Simulation summary

When a (110)-oriented Na$_{2}$CdSi surface in F$\bar{4}$3m (film 4.9 angstroms in thickness) is calculated with DFT-r2SCAN (remark: doubtful), the D(E) averaged from about 0.2 eV below to about 0.2 eV above E$_{F}$ is 0.070 states/eV per atom. We ran WC on a (001)-oriented rock salt HfC surface in Fm$\bar{3}$m (film 7.0 angstroms in thickness) and found that its D(E) averaged from about 0.2 eV below to about 0.2 eV above E$_{F}$ is 0.165 states/eV per atom. We ran DFT (LDA) on the (110) surface of Mo2Co2Ni in I4/mmm (7.4 Å film) and found that its D(E) averaged from about 0.2 eV below to about 0.2 eV above E$_{F}$ is 1.498 states/eV per atom, its spin polarization near E$_{F}$ is -26.03 % and its maximum local spin moment is 0.968 Bohr magnetons. We ran DFT-r2SCAN on a (0001)-oriented D019 MgCd$_{3}$ surface (film 5.1 angstroms in thickness) (remark: doubtful) and found that its D(E) averaged from about 0.2 eV below to about 0.2 eV above E$_{F}$ is 0.387 states/eV per atom. We ran DFT-PBE on NiCuAl in Cm and found that its D(E) averaged from about 0.2 eV below to about 0.2 eV above E$_{F}$ is 0.506 states/eV per atom. When a (100)-oriented Nb$_{2}$MoN$_{3}$ surface in Cmcm (film 8.8 angstroms in thickness) is calculated with r²SCAN+D3(BJ)-ATM, the D(E) averaged from about 0.2 eV below to about 0.2 eV above E$_{F}$ is 0.600 states/eV per atom. We ran DFT-r2SCAN on a (010)-oriented GdYGe$_{2}$ surface in Amm2 (film 4.3 angstroms in thickness) (remark: doubtful) and found that its D(E) averaged from about 0.2 eV below to about 0.2 eV above E$_{F}$ is 0.445 states/eV per atom and its spin polarization near E$_{F}$ is 8.57 %. We ran DFT (LDA) on a (11$\bar{2}$0)-oriented HfGa surface in P$\bar{6}$m2 (film 6.2 angstroms in thickness) and found that its D(E) averaged from about 0.2 eV below to about 0.2 eV above E$_{F}$ is 0.655 states/eV per atom. We ran PW91 on the (11-20) surface of MoIr in P-6m2 (9.6 Å film) and found that its D(E) averaged from about 0.2 eV below to about 0.2 eV above E$_{F}$ is 0.974 states/eV per atom. When PtNiGe$_{2}$ in Pmn2$_{1}$ is calculated with PW91, the D(E) averaged from about 0.2 eV below to about 0.2 eV above E$_{F}$ is 0.317 states/eV per atom. We ran DFT-r2SCAN on the (10-10) surface of TiPdGe in P-62m (13.2 Å film) and found that its D(E) averaged from about 0.2 eV below to about 0.2 eV above E$_{F}$ is 0.434 states/eV per atom. When the (001) surface of PdSb2 in Pa-3 (12.9 Å film) is calculated with DFT-PBEsol, the D(E) averaged from about 0.2 eV below to about 0.2 eV above E$_{F}$ is 0.312 states/eV per atom. When the (110) surface of In in Im-3m (8.1 Å film) is calculated with LDA (VWN) (remark: doubtful), the D(E) averaged from about 0.2 eV below to about 0.2 eV above E$_{F}$ is 0.553 states/eV per atom. When AgCuSn in I4/mmm is calculated with DFT-PBEsol, the D(E) averaged from about 0.2 eV below to about 0.2 eV above E$_{F}$ is 0.320 states/eV per atom, the Voigt–Reuss–Hill shear modulus is 19.46 GPa, the E$_{Hill}$ is 54.47 GPa, the single-crystal elastic constant C11 is 122.9 GPa, the single-crystal elastic constant C12 is 54.51 GPa and the single-crystal elastic constant C13 is 78.23 GPa. When CaGeSi in R3m is calculated with optB86b-vdW, the D(E) averaged from about 0.2 eV below to about 0.2 eV above E$_{F}$ is 0.189 states/eV per atom and the average v$_{F}$ is 4.309 10⁵ m/s. We ran PW91 on a (010)-oriented TaMo$_{4}$ surface in Fmmm (film 6.8 angstroms in thickness) and found that its D(E) averaged from about 0.2 eV below to about 0.2 eV above E$_{F}$ is 0.968 states/eV per atom. When omega-Zr in P6/mmm is calculated with DFT-PBEsol, the D(E) averaged from about 0.2 eV below to about 0.2 eV above E$_{F}$ is 1.007 states/eV per atom and the average v$_{F}$ is 3.366 10⁵ m/s. When the (100) surface of FeB-type TiSi in Pnma (6.5 Å film) is calculated with DFT-PBEsol (remark: doubtful), the D(E) averaged from about 0.2 eV below to about 0.2 eV above E$_{F}$ is 0.565 states/eV per atom. When L12 PtNi$_{3}$ is calculated with DFT-PBE, the D(E) averaged from about 0.2 eV below to about 0.2 eV above E$_{F}$ is 1.596 states/eV per atom, the spin polarization near E$_{F}$ is -69.61 % and the maximum local spin moment is 0.696 Bohr magnetons. When ReSSe in P$\bar{3}$m1 is calculated with DFT (LDA), the D(E) averaged from about 0.2 eV below to about 0.2 eV above E$_{F}$ is 0.629 states/eV per atom. When HfTiGeSi3 in C2 is calculated with DFT-PBE, the D(E) averaged from about 0.2 eV below to about 0.2 eV above E$_{F}$ is 0.350 states/eV per atom. When rammelsbergite (NiAs2) in Pnnm is calculated with DFT-PBE (remark: doubtful), the D(E) averaged from about 0.2 eV below to about 0.2 eV above E$_{F}$ is 0.395 states/eV per atom. We ran DFT-PBEsol on a (110) thin film of CoFe (thickness ≈ 10 Å, Pd substituted for the outermost Fe) and found that its D(E) averaged from about 0.2 eV below to about 0.2 eV above E$_{F}$ is 0.887 states/eV per atom, its spin polarization near E$_{F}$ is -59.27 % and its maximum local spin moment is 2.672 Bohr magnetons. We ran DFT-PBEsol on a (11$\bar{2}$0)-oriented AgCuAl$_{2}$ surface in P$\bar{6}$m2 (film 8.5 angstroms in thickness) and found that its D(E) averaged from about 0.2 eV below to about 0.2 eV above E$_{F}$ is 0.359 states/eV per atom. When a (101)-oriented SrCo$_{2}$Ge$_{2}$ surface in I4/mmm (film 3.7 angstroms in thickness) is calculated with DFT-PBE, the D(E) averaged from about 0.2 eV below to about 0.2 eV above E$_{F}$ is 1.041 states/eV per atom. When a (110)-oriented RuCoSi$_{2}$ surface in P4/mmm (film 6.2 angstroms in thickness) is calculated with DFT-PBE, the D(E) averaged from about 0.2 eV below to about 0.2 eV above E$_{F}$ is 0.432 states/eV per atom. We ran r²SCAN+rVV10 on ZrWN$_{2}$ in P$\bar{6}$m2 and found that its D(E) averaged from about 0.2 eV below to about 0.2 eV above E$_{F}$ is 0.375 states/eV per atom and its average v$_{F}$ is 6.138 10⁵ m/s. When a (010)-oriented C54 TiSi$_{2}$ surface (film 8.3 angstroms in thickness) is calculated with DFT-PBE, the D(E) averaged from about 0.2 eV below to about 0.2 eV above E$_{F}$ is 0.542 states/eV per atom. We ran SCC-DFTB (tight binding) on Ag and found that its D(E) averaged from about 0.2 eV below to about 0.2 eV above E$_{F}$ is 0.337 states/eV per atom and its average v$_{F}$ is 11.68 10⁵ m/s. When TiTaGeSi3 in C2 is calculated with DFT-PBEsol, the D(E) averaged from about 0.2 eV below to about 0.2 eV above E$_{F}$ is 0.259 states/eV per atom. When a (010)-oriented CaHfPt$_{2}$ surface in Amm2 (film 5.1 angstroms in thickness) is calculated with DFT (LDA), the D(E) averaged from about 0.2 eV below to about 0.2 eV above E$_{F}$ is 0.618 states/eV per atom. We ran DFT-PBE on TiCu$_{2}$Al in P4mm and found that its D(E) averaged from about 0.2 eV below to about 0.2 eV above E$_{F}$ is 0.646 states/eV per atom, its average v$_{F}$ is 3.612 10⁵ m/s, its Voigt–Reuss–Hill shear modulus is 41.28 GPa, its E$_{Hill}$ is 111.6 GPa, its single-crystal elastic constant C11 is 151.7 GPa and its single-crystal elastic constant C12 is 109.6 GPa.